Simulation summary

| crystal | space group | system | method | remark | result |
|---|---|---|---|---|---|
| saddle point for the gas-phase MoCl4 + H2O2 → Mo(OOH)Cl3 + HCl protonolysis reaction | - | on the triplet surface | ωB97X-D3(BJ) | - | magnitude of the imaginary frequency 776 cm-1; total Hirshfeld charge on the first reactant's atoms -0.12 e; net spin population on the first reactant's atoms 1.96 |
| carbon (C) | Fd-3m | Pd at a substitutional site, total magnetic moment 3 μB for q = -1 and 2 μB for q = -2 | r2SCAN | one charge would lose its carrier to a band; such values missed their lab check | relaxation energy (charge -1, from the geometry of charge -2) 0.18 eV; Huang Rhys factor (charge -1, from the geometry of charge -2) 5.5; effective phonon energy (charge -1, along the -1/-2 configuration coordinate) 33 meV; relaxation energy (charge -2, from the geometry of charge -1) 0.12 eV; Huang Rhys factor (charge -2, from the geometry of charge -1) 3.7; effective phonon energy (charge -2, along the -1/-2 configuration coordinate) 31 meV |
| the aqueous cleavage of the Si-O bond of Si(OH)3-OAl(OH)2(H2O) (a cluster model of a silicate of Al) by water (helped by H3PO4) | - | 3 further explicit waters, etchant at 1 mol/L, an alternative to the lowest path found, associative path | r2SCAN-D4/SMD//B3LYP-D4 | this method missed its lab check; the metal has fewer neighbors than in many solids, so may react far more easily than its film; the metal may hold too few waters; forms with a further bridge, which can be much lower, were left out | Gibbs energy barrier at 25 °C (largest rise from the reactants or any minimum reached first) 89.0 kJ/mol |
| OH-terminated amorphous InGaZnO4 (restructured, HCl uptake of 5.2 molecules nm⁻²) | - | reaction HCl(g) → HCl(surface, split or whole), surface unit cell of 1.16 nm² | RPBE//r2SCAN+rVV10 | not checked against measurements; a rebuilt layer, which a real surface needn't reach; one patch of a glass that a learned potential made | mean reaction energy (from zero up to this coverage) -0.95 eV; mean reaction energy (from 3.4 per nm² up to this coverage) -1.01 eV |
| reaction Mo(CH2CHCH2)Cp(CO)2* + H* → Mo(CH2CHCH2)(CO)2* + CpH* on Mo(321) precovered with 10.8 H per nm² | - | 1.67 nm² surface supercell | optB88-vdW//rev-vdW-DF2 | the same calculation in rev-vdW-DF2 missed its lab check on clean surfaces' barriers; an adsorbate's ring lies on the surface, and has nearly left its metal; the barrier may be too high, as the path starts above the reactants' lowest state; a lower path, on which other bonds change too, may exist; the barrier may be too low, as DFT didn't follow the whole path; DFT didn't follow the whole path | activation barrier from the separately adsorbed reactants 1.63 eV |
| nickel monosilicide (NiSi) | Pnma | brittle cleavage parallel to the (100) crystallographic plane, MnP structure, setting with c > a > b, interlayer spacing 0.73 Å at the cut, Si termination on both surfaces | r2SCAN | not checked against measurements; may depend on the slab's thickness | relaxed work of separation (both faces together, in the 1×1 cell) 4.70 J/m² |
| gas-phase EI fragmentation pathway WCl2Br3 + e⁻ → WCl2Br2 + Br⁺ + 2e⁻ | - | - | CCSD(T)//ωB97X-D3(BJ) | not checked against measurements; some of this molecule's thresholds have a large triples correction | thermochemical threshold energy at 0 K 13.72 eV |
| wurtzite AlN | P63mc | Cr on Al's site, net spin 3 μB at charge 0 and 4 μB at charge -1 | r2SCAN | such energies were too low in their lab check | vertical emission energy if radiative (electron capture at charge 0) 0.88 eV; vertical photoionization energy (electron release from charge -1) 2.36 eV; vertical emission energy if radiative (hole capture at charge -1) 2.55 eV; vertical photoionization energy (hole release from charge 0) 4.03 eV |